First-principles data

formula; space group; functional; magnetic moment per atom [μB/atom]
BaNa₄O₃; No. 12; DFT (PBEsol); 0.0
AgCdInS₃; No. 1; r2SCAN meta-GGA; 0.0